* monoclinic NaOH (P21/m), +2% biaxial strain in the (001) plane, other dimensions held: PBEsol lowest optical phonon at the zone centre (negative if imaginary) -361.0 cm⁻¹, mean electronic relative permittivity 2.431, long-wavelength refractive index (mean over directions) 1.559 [experiment: unstrained NaOH (orthorhombic, Cmcm): refractive index = 1.457 (at 589 nm, least principal value)]